Computed values

| formula | case | functional | remark | Bader charge on the reacting Si in the TS [e] | Bader charge on the reacting O in the TS [e] | Bader charge on the reacting F in the TS [e] | Bader charge on the reacting H in the TS [e] |
|---|---|---|---|---|---|---|---|
| α-cristobalite SiO2(101) with 4.9 Cl per nm² | etch step (*O)2SiCl2 + HF(g) → (*O)SiCl2F + *OH (HF breaking the Si-O back bond; once the site has reacted with 1 HCl), 1.63 nm² cell | r2SCAN+rVV10 | charges from the smooth valence density | 3.10 | -1.55 | -0.80 | 0.70 |